DFT results

r2SCAN with HSE06's shift run on glassy (Al2O3)0.305(HfO2)0.473(Nb2O5)0.221 (remark: a learned potential made the glass) finished: theoretical optical band gap E_g from the Tauc plot = 4.545 eV, real part of the refractive index at 633 nm = 1.999